Computed values

When an amorphous Ho2O3/GaN stack is calculated with dielectric-dependent PBE0 (remark: a learned potential made the glass; 4f levels left out), the computed forbidden gap width of the dielectric is 5.244 eV.
When an amorphous MgO/SiGe3 stack is calculated with dielectric-dependent PBE0 (remark: a learned potential made the glass; this method failed its lab check), the computed forbidden gap width of the dielectric is 5.660 eV.
We ran dielectric-dependent PBE0 on amorphous Al0.5Pr0.5O1.29N0.14 on 4H-SiC (remark: a learned potential made the glass; 4f levels left out) and found that its computed forbidden gap width of the dielectric is 5.129 eV.
We ran dielectric-dependent PBE0 on an amorphous Zr0.9Ti0.1O1.22N0.52/GaN stack (remark: a learned potential made the glass) and found that its computed forbidden gap width of the dielectric is 3.832 eV.
When amorphous DyInO3 on Si is calculated with dielectric-dependent PBE0 (remark: a learned potential made the glass; this method failed its lab check; 4f levels left out), the computed forbidden gap width of the dielectric is 3.835 eV.
We ran dielectric-dependent PBE0 on an amorphous Nb0.6Ba0.4O1.38N0.35/InGaSb2 stack (remark: a learned potential made the glass; this method failed its lab check) and found that its computed forbidden gap width of the dielectric is 4.660 eV.
We ran dielectric-dependent PBE0 on an amorphous Ga2O3/GaN stack (remark: a learned potential made the glass) and found that its computed forbidden gap width of the dielectric is 4.686 eV.
We ran dielectric-dependent PBE0 on amorphous Ca0.8La0.2O0.94N0.1 on monolayer MoS2 (remark: a learned potential made the glass; this method failed its lab check) and found that its computed forbidden gap width of the dielectric is 3.184 eV.
When an amorphous ZrO2/Si3Ge stack is calculated with dielectric-dependent PBE0 (remark: a learned potential made the glass; this method failed its lab check), the computed forbidden gap width of the dielectric is 5.448 eV.
We ran dielectric-dependent PBE0 on an amorphous Si0.6Ti0.4O1.71N0.19/4H-SiC stack (remark: a learned potential made the glass) and found that its computed forbidden gap width of the dielectric is 6.007 eV.
We ran dielectric-dependent PBE0 on an amorphous Ca0.7Ti0.3O0.79N0.34/GaN stack (remark: a learned potential made the glass) and found that its computed forbidden gap width of the dielectric is 4.167 eV.
When an amorphous Al0.6Y0.4O1.5/4H-SiC stack is calculated with dielectric-dependent PBE0 (remark: a learned potential made the glass), the computed forbidden gap width of the dielectric is 6.635 eV.
We ran dielectric-dependent PBE0 on an amorphous BScO3/4H-SiC stack (remark: a learned potential made the glass) and found that its computed forbidden gap width of the dielectric is 7.491 eV.
We ran dielectric-dependent PBE0 on an amorphous Hf0.8Zr0.2O2/1L MoTe2 stack (remark: a learned potential made the glass; this method failed its lab check) and found that its computed forbidden gap width of the dielectric is 6.066 eV.
We ran dielectric-dependent PBE0 on an amorphous Ba0.9Mg0.1O/GaN stack (remark: a learned potential made the glass) and found that its computed forbidden gap width of the dielectric is 3.806 eV.
We ran dielectric-dependent PBE0 on an amorphous Si0.7Hf0.3O1.22N0.52/Si stack (remark: a learned potential made the glass; this method failed its lab check) and found that its computed forbidden gap width of the dielectric is 6.222 eV.